DFT results

When the H-transfer step from adsorbed CCCHO to the Rh(100) surface, CCCHO* → CCCO* + H* is calculated with r2SCAN+rVV10//rev-vdW-DF2 (remark: not checked against measurements), the energy change of the surface reaction, each species adsorbed on its own is 0.14 eV.